First-principles data

Formula; Symmetry; Case; Theory; Result; measured
Fe2Sr3O7(010) slab; Cmcm, orthorhombic; -; r2SCAN; surface energy per unit area 0.6 J/m2; -
SnInMn2; I4mm, tetragonal; -; r2SCAN; enthalpy of formation 0.0 eV/atom; -
GdLiCl4; I41/a, tetragonal; -; HSE06; calculated VBM–CBM gap 5.8 eV; -
ZnAg2GeTe4; I-4, tetragonal; -; HSE06+D3; calculated VBM–CBM gap 1.1 eV; -
CaMgS2; R-3m; -; AFQMC on cohesion (against r2SCAN); ΔE_coh (AFQMC − DFT) -0.05 eV/atom; -
Os5Mn3; Cmmm, orthorhombic; -; r2SCAN; compression modulus 266 GPa; -
CaAuTl; Pnma; -; r2SCAN; compression modulus 54 GPa; -
ZnMgCa; Amm2, orthorhombic; -; r2SCAN; "G-modulus 23 GPa; E-modulus 57 GPa"; -
Zn3Ni2Y4(081) slab; Cmmm, orthorhombic; spin-restricted; r2SCAN; surface energy per unit area 1.2 J/m2; -
CdAu5Sc6; Cmmm, orthorhombic; -; r2SCAN; compression modulus 106 GPa; -
BaAl2C2; P-3m1; -; r2SCAN; "ρ_calc 4.68 g/cm3; energy above the convex hull of competing phases 141 meV per atom; cohesive energy 4.97 eV/atom; DOS at the Fermi level 0.09 per eV per atom"; -
Sr2Ba3Cl10; R-3m, rhombohedral; -; r2SCAN; ion-clamped dielectric constant (r²SCAN) 2.77; -
Mg2SnS4; Pnma; (100) surface; r2SCAN; IP 6.9 eV; -
Nb3Zn3N; Fd-3m; (311) surface; r2SCAN; surface energy per unit area 2.3 J/m2; -
Mn3Co2O8; Pmn21, orthorhombic; -; r2SCAN+U; net magnetic moment μ 0.2 Bohr magnetons per atom; -
AlGaO3; R32, rhombohedral; -; r2SCAN; "ρ_calc 5.30 g/cm3; energy above the convex hull of competing phases 20 meV per atom; cohesive energy 5.67 eV/atom"; -
Cr2F5; C2/c, monoclinic; -; r2SCAN+U; net magnetic moment μ 0.0 Bohr magnetons per atom; -
YPt2In; Fm-3m; -; r2SCAN+rVV10; compression modulus 140 GPa; -
Tm6IO12; R-3; -; r2SCAN; compression modulus 161 GPa; -
NaNbS2; P63/mmc; -; HSE06; "calculated minimum direct energy gap 1.77 eV; calculated band gap in the presence of spin-orbit coupling 1.12 eV"; -
Zn5Se4S; R3m, rhombohedral; -; HSE06+D3; net magnetic moment μ 0.0 Bohr magnetons per atom; -
Nowotny–Juza ZnLiN(110) slab; -; -; r2SCAN; surface energy per unit area 1.2 J/m2; -
Heusler SnZrCo2; -; -; r2SCAN; "ρ_calc 8.87 g/cm3; energy above the convex hull of competing phases -39 meV per atom; cohesive energy 5.00 eV/atom; DOS at the Fermi level 0.19 per eV per atom"; density = 8.99 g/cm³ (AlCu2Mn type, X-ray density)
Ti5Rh; Cmcm; (010) surface; r2SCAN; electron work function 3.9 eV; -